First-principles data

We ran r2SCAN on Ba1 Ni1 P2 Ru1 (space group I-4m2) and found that its ωp is 3.94 eV, its Fermi-surface rms average of vF is 4.31 ×10⁵ m/s, its bulk resistivity × electron mean free path is 14.8 ×10⁻¹⁶ Ω m², its lowest Drude plasma frequency is 2.88 eV, its maximum Drude plasma frequency is 4.38 eV and its resistivity–mean free path product along the best axis is 11.9 ×10⁻¹⁶ Ω m².
When Ag4 Ru1 Sc5 (space group P4/mmm) is calculated with r2SCAN, the ωp is 4.29 eV, the Fermi-surface rms average of vF is 4.71 ×10⁵ m/s, the bulk resistivity × electron mean free path is 13.7 ×10⁻¹⁶ Ω m², the lowest Drude plasma frequency is 4.29 eV, the maximum Drude plasma frequency is 4.30 eV and the resistivity–mean free path product along the best axis is 13.2 ×10⁻¹⁶ Ω m².
We ran r2SCAN on Au1 Ba6 Pd1 Pt2 (space group R3) and found that its ωp is 2.08 eV, its Fermi-surface rms average of vF is 3.12 ×10⁵ m/s, its bulk resistivity × electron mean free path is 39.7 ×10⁻¹⁶ Ω m², its lowest Drude plasma frequency is 1.98 eV, its maximum Drude plasma frequency is 2.28 eV and its resistivity–mean free path product along the best axis is 36.2 ×10⁻¹⁶ Ω m².
When Au1 Li2 Tl1 (space group F-43m) is calculated with r2SCAN, the ωp is 7.16 eV, the Fermi-surface rms average of vF is 10.9 ×10⁵ m/s and the bulk resistivity × electron mean free path is 10.6 ×10⁻¹⁶ Ω m².
We ran r2SCAN on Sr4Au3Bi (space group I4/mmm) and found that its ωp is 3.43 eV, its Fermi-surface rms average of vF is 4.98 ×10⁵ m/s, its bulk resistivity × electron mean free path is 23.0 ×10⁻¹⁶ Ω m², its lowest Drude plasma frequency is 3.25 eV, its maximum Drude plasma frequency is 3.51 eV and its resistivity–mean free path product along the best axis is 21.9 ×10⁻¹⁶ Ω m².
When As1 Np1 S1 (space group P21/m) is calculated with r2SCAN, the ωp is 1.97 eV, the Fermi-surface rms average of vF is 5.41 ×10⁵ m/s, the bulk resistivity × electron mean free path is 85.9 ×10⁻¹⁶ Ω m², the lowest Drude plasma frequency is 0.51 eV, the maximum Drude plasma frequency is 2.97 eV and the resistivity–mean free path product along the best axis is 42.5 ×10⁻¹⁶ Ω m².
When Cu3 S4 Si1 (space group Pmn21) is calculated with r2SCAN, the ωp is 2.15 eV, the Fermi-surface rms average of vF is 2.20 ×10⁵ m/s, the bulk resistivity × electron mean free path is 24.8 ×10⁻¹⁶ Ω m², the lowest Drude plasma frequency is 1.86 eV, the maximum Drude plasma frequency is 2.38 eV and the resistivity–mean free path product along the best axis is 21.1 ×10⁻¹⁶ Ω m².
When Cu3 Sr2 (space group Cmcm) is calculated with r2SCAN, the ωp is 4.16 eV, the Fermi-surface rms average of vF is 6.01 ×10⁵ m/s, the bulk resistivity × electron mean free path is 18.6 ×10⁻¹⁶ Ω m², the lowest Drude plasma frequency is 3.57 eV, the maximum Drude plasma frequency is 4.76 eV and the resistivity–mean free path product along the best axis is 14.7 ×10⁻¹⁶ Ω m².
We ran r2SCAN on Ta7 W1 (space group R-3m) and found that its ωp is 7.52 eV, its Fermi-surface rms average of vF is 5.92 ×10⁵ m/s and its bulk resistivity × electron mean free path is 5.38 ×10⁻¹⁶ Ω m².
We ran r2SCAN on τ-Zr2Ni21B6 and found that its ωp is 3.02 eV, its Fermi-surface rms average of vF is 2.24 ×10⁵ m/s and its bulk resistivity × electron mean free path is 13.3 ×10⁻¹⁶ Ω m².
When Fe1 Nb3 (space group Pm-3n) is calculated with r2SCAN, the ωp is 2.27 eV, the Fermi-surface rms average of vF is 2.02 ×10⁵ m/s and the bulk resistivity × electron mean free path is 21.0 ×10⁻¹⁶ Ω m².
We ran r2SCAN on Al14 W1 (space group P42/mnm) and found that its ωp is 4.16 eV, its Fermi-surface rms average of vF is 5.01 ×10⁵ m/s, its bulk resistivity × electron mean free path is 16.0 ×10⁻¹⁶ Ω m², its lowest Drude plasma frequency is 3.80 eV, its maximum Drude plasma frequency is 4.80 eV and its resistivity–mean free path product along the best axis is 12.0 ×10⁻¹⁶ Ω m².
When Cu2 Ni1 P1 Se4 (space group P1) is calculated with r2SCAN, the ωp is 0.69 eV, the Fermi-surface rms average of vF is 1.89 ×10⁵ m/s, the bulk resistivity × electron mean free path is 223 ×10⁻¹⁶ Ω m², the lowest Drude plasma frequency is 0.44 eV, the maximum Drude plasma frequency is 0.89 eV and the resistivity–mean free path product along the best axis is 142 ×10⁻¹⁶ Ω m².
We ran r2SCAN on Gd1 In1 Ir1 (space group P-62m) and found that its ωp is 2.47 eV, its Fermi-surface rms average of vF is 2.87 ×10⁵ m/s, its bulk resistivity × electron mean free path is 25.6 ×10⁻¹⁶ Ω m², its lowest Drude plasma frequency is 2.05 eV, its maximum Drude plasma frequency is 3.16 eV and its resistivity–mean free path product along the best axis is 16.5 ×10⁻¹⁶ Ω m².
We ran r2SCAN on FeCo6Rh (space group Amm2) and found that its ωp is 6.12 eV, its Fermi-surface rms average of vF is 5.27 ×10⁵ m/s, its bulk resistivity × electron mean free path is 8.52 ×10⁻¹⁶ Ω m², its lowest Drude plasma frequency is 5.90 eV, its maximum Drude plasma frequency is 6.52 eV and its resistivity–mean free path product along the best axis is 6.67 ×10⁻¹⁶ Ω m².
When Al1 C1 Cr1 V1 (space group R3m) is calculated with r2SCAN, the ωp is 2.19 eV, the Fermi-surface rms average of vF is 1.94 ×10⁵ m/s, the bulk resistivity × electron mean free path is 22.1 ×10⁻¹⁶ Ω m², the lowest Drude plasma frequency is 1.50 eV, the maximum Drude plasma frequency is 2.46 eV and the resistivity–mean free path product along the best axis is 18.6 ×10⁻¹⁶ Ω m².
When Pd1 Sn4 Sr1 (space group Cmcm) is calculated with r2SCAN, the ωp is 4.52 eV, the Fermi-surface rms average of vF is 6.41 ×10⁵ m/s, the bulk resistivity × electron mean free path is 16.8 ×10⁻¹⁶ Ω m², the lowest Drude plasma frequency is 4.21 eV, the maximum Drude plasma frequency is 4.68 eV and the resistivity–mean free path product along the best axis is 15.5 ×10⁻¹⁶ Ω m².
When Ru1 Zn3 (space group I4/mmm) is calculated with r2SCAN, the ωp is 4.84 eV, the Fermi-surface rms average of vF is 5.52 ×10⁵ m/s, the bulk resistivity × electron mean free path is 12.2 ×10⁻¹⁶ Ω m², the lowest Drude plasma frequency is 4.39 eV, the maximum Drude plasma frequency is 5.64 eV and the resistivity–mean free path product along the best axis is 9.01 ×10⁻¹⁶ Ω m².
We ran r2SCAN on Am1 P1 (space group Fm-3m) and found that its ωp is 3.07 eV, its Fermi-surface rms average of vF is 2.58 ×10⁵ m/s, its bulk resistivity × electron mean free path is 14.1 ×10⁻¹⁶ Ω m² and its transport spin polarization is 100 %.
When Ba1 F2 Sr1 (space group R-3m) is calculated with r2SCAN, the ωp is 1.34 eV, the Fermi-surface rms average of vF is 3.16 ×10⁵ m/s, the bulk resistivity × electron mean free path is 94.2 ×10⁻¹⁶ Ω m², the lowest Drude plasma frequency is 1.04 eV, the maximum Drude plasma frequency is 1.47 eV and the resistivity–mean free path product along the best axis is 81.5 ×10⁻¹⁶ Ω m².
When Ce6 O12 Pa1 (space group R-3) is calculated with r²SCAN+U, the ωp is 0.20 eV, the Fermi-surface rms average of vF is 0.13 ×10⁵ m/s, the bulk resistivity × electron mean free path is 182 ×10⁻¹⁶ Ω m², the lowest Drude plasma frequency is 0.18 eV, the maximum Drude plasma frequency is 0.23 eV and the resistivity–mean free path product along the best axis is 148 ×10⁻¹⁶ Ω m².
We ran r2SCAN on Ba6RhAu3 (space group P21/c) and found that its ωp is 1.49 eV, its Fermi-surface rms average of vF is 2.31 ×10⁵ m/s, its bulk resistivity × electron mean free path is 54.9 ×10⁻¹⁶ Ω m², its lowest Drude plasma frequency is 1.20 eV, its maximum Drude plasma frequency is 1.79 eV and its resistivity–mean free path product along the best axis is 39.9 ×10⁻¹⁶ Ω m².
We ran r2SCAN on Ca1 F1 P1 Ru1 (space group P4/nmm) and found that its ωp is 2.75 eV, its Fermi-surface rms average of vF is 4.06 ×10⁵ m/s, its bulk resistivity × electron mean free path is 33.1 ×10⁻¹⁶ Ω m², its lowest Drude plasma frequency is 0.19 eV, its maximum Drude plasma frequency is 3.37 eV and its resistivity–mean free path product along the best axis is 22.2 ×10⁻¹⁶ Ω m².
We ran r2SCAN on Au1 Ca2 Ga1 (space group Amm2) and found that its ωp is 4.50 eV, its Fermi-surface rms average of vF is 4.85 ×10⁵ m/s, its bulk resistivity × electron mean free path is 13.3 ×10⁻¹⁶ Ω m², its lowest Drude plasma frequency is 3.26 eV, its maximum Drude plasma frequency is 5.35 eV and its resistivity–mean free path product along the best axis is 9.95 ×10⁻¹⁶ Ω m².
When Y2ZnIn3 (space group Fmmm) is calculated with r2SCAN, the ωp is 4.05 eV, the Fermi-surface rms average of vF is 5.77 ×10⁵ m/s, the bulk resistivity × electron mean free path is 18.5 ×10⁻¹⁶ Ω m², the lowest Drude plasma frequency is 3.97 eV, the maximum Drude plasma frequency is 4.17 eV and the resistivity–mean free path product along the best axis is 17.4 ×10⁻¹⁶ Ω m².
We ran r2SCAN on LaScMg2 (space group P4/mmm) and found that its ωp is 3.12 eV, its Fermi-surface rms average of vF is 3.20 ×10⁵ m/s, its bulk resistivity × electron mean free path is 17.3 ×10⁻¹⁶ Ω m², its lowest Drude plasma frequency is 3.05 eV, its maximum Drude plasma frequency is 3.26 eV and its resistivity–mean free path product along the best axis is 16.6 ×10⁻¹⁶ Ω m².
When Mo2 Nb2 W1 (space group Cmcm) is calculated with r2SCAN, the ωp is 7.00 eV, the Fermi-surface rms average of vF is 7.76 ×10⁵ m/s, the bulk resistivity × electron mean free path is 8.32 ×10⁻¹⁶ Ω m², the lowest Drude plasma frequency is 5.73 eV, the maximum Drude plasma frequency is 7.59 eV and the resistivity–mean free path product along the best axis is 7.15 ×10⁻¹⁶ Ω m².
When In2 Pt1 Zr1 (space group Cmcm) is calculated with r2SCAN, the ωp is 3.12 eV, the Fermi-surface rms average of vF is 4.96 ×10⁵ m/s, the bulk resistivity × electron mean free path is 27.7 ×10⁻¹⁶ Ω m², the lowest Drude plasma frequency is 2.98 eV, the maximum Drude plasma frequency is 3.23 eV and the resistivity–mean free path product along the best axis is 24.8 ×10⁻¹⁶ Ω m².
We ran r²SCAN+rVV10 on Al1 C1 Mg1 (space group R-3m) and found that its ωp is 2.64 eV, its Fermi-surface rms average of vF is 7.10 ×10⁵ m/s, its bulk resistivity × electron mean free path is 51.6 ×10⁻¹⁶ Ω m², its lowest Drude plasma frequency is 2.02 eV, its maximum Drude plasma frequency is 2.90 eV and its resistivity–mean free path product along the best axis is 43.9 ×10⁻¹⁶ Ω m².
When C1 Mg1 Sc2 Zr1 (space group P4/mmm) is calculated with r2SCAN, the ωp is 2.12 eV, the Fermi-surface rms average of vF is 2.32 ×10⁵ m/s, the bulk resistivity × electron mean free path is 27.3 ×10⁻¹⁶ Ω m², the lowest Drude plasma frequency is 2.05 eV, the maximum Drude plasma frequency is 2.26 eV and the resistivity–mean free path product along the best axis is 24.6 ×10⁻¹⁶ Ω m².
We ran r2SCAN on Sr2Cu2Sn3 (space group Cmcm) and found that its ωp is 3.29 eV, its Fermi-surface rms average of vF is 5.20 ×10⁵ m/s, its bulk resistivity × electron mean free path is 26.1 ×10⁻¹⁶ Ω m², its lowest Drude plasma frequency is 2.26 eV, its maximum Drude plasma frequency is 3.95 eV and its resistivity–mean free path product along the best axis is 17.7 ×10⁻¹⁶ Ω m².
We ran r2SCAN on Cu1 Mg3 Pt12 (space group P4/mmm) and found that its ωp is 5.43 eV, its Fermi-surface rms average of vF is 4.41 ×10⁵ m/s, its bulk resistivity × electron mean free path is 8.29 ×10⁻¹⁶ Ω m², its lowest Drude plasma frequency is 5.13 eV, its maximum Drude plasma frequency is 5.57 eV and its resistivity–mean free path product along the best axis is 7.84 ×10⁻¹⁶ Ω m².